Computed values

ωB97M-V//ωB97X-D3(BJ) run on gas-phase dissociative electron attachment e⁻ + Te(SiMe3)2 → Te(SiMe3)⁻ + SiMe3 (remark: not checked against measurements) finished: thermodynamic threshold energy at 0 K = 0.85 eV
r²SCAN-D4//ωB97X-D3(BJ) run on gas-phase dissociative ionization e⁻ + BEtCl → BCl⁺ + C2H5 + 2 e⁻ (remark: not checked against measurements) finished: thermodynamic threshold energy at 0 K = 12.36 eV
CCSD(T)//ωB97X-D3(BJ) run on the gas-phase dissociative ionization e⁻ + B(OH) → B + OH⁺ + 2 e⁻ (remark: not checked against measurements) finished: thermodynamic threshold energy at 0 K = 19.61 eV
ωB97M-V//ωB97X-D3(BJ) run on gas-phase dissociative ionization e⁻ + FeCp(CO) → FeCp + CO⁺ + 2 e⁻ (remark: not checked against measurements; a ground state's spin is unsure) finished: thermodynamic threshold energy at 0 K = 15.90 eV
ωB97M-V//ωB97X-D3(BJ) run on gas-phase dissociative ionization e⁻ + ZrCp2Me2 → ZrCp2Me⁺ + CH3 + 2 e⁻ (remark: not checked against measurements) finished: thermodynamic threshold energy at 0 K = 8.35 eV
CCSD(T)//ωB97X-D3(BJ) run on gas-phase ion-pair formation e⁻ + Zn(allyl)Cl → ZnCl⁻ + allyl⁺ + e⁻ (remark: not checked against measurements) finished: thermodynamic threshold energy at 0 K = 8.59 eV
r²SCAN-D4//ωB97X-D3(BJ) run on the gas-phase dissociative electron attachment e⁻ + In(CF3)2 → In(CF3) + CF3⁻ (remark: not checked against measurements) finished: thermodynamic threshold energy at 0 K = -0.59 eV
r²SCAN-D4//ωB97X-D3(BJ) run on dissociative attachment process e + SiS2 → S⁻ + SiS in the gas phase (remark: not checked against measurements) finished: thermodynamic threshold energy at 0 K = 1.58 eV
r²SCAN-D4//ωB97X-D3(BJ) run on the gas-phase ion-pair formation e⁻ + InBr3(thf) → InBr3⁻ + THF⁺ + e⁻, thf: tetrahydrofuran (remark: not checked against measurements) finished: thermodynamic threshold energy at 0 K = 7.47 eV
B2GP-PLYP-D3(BJ)//ωB97X-D3(BJ) run on gas-phase dissociative electron attachment e⁻ + MeCpH → C5H5 (SMILES [C]1=CC=CC1) + CH3⁻, parent molecule: 1-methylcyclopentadiene (remark: not checked against measurements) finished: thermodynamic threshold energy at 0 K = 4.63 eV
B2GP-PLYP-D3(BJ)//ωB97X-D3(BJ) run on gas-phase dissociative electron attachment e⁻ + SiPhF2 → SiF2 + Ph⁻ (remark: not checked against measurements) finished: thermodynamic threshold energy at 0 K = 1.22 eV
r²SCAN-D4//ωB97X-D3(BJ) run on gas-phase dissociative ionization e⁻ + BCl2(OEt) → BCl(OEt) + Cl⁺ + 2 e⁻ (remark: not checked against measurements) finished: thermodynamic threshold energy at 0 K = 18.04 eV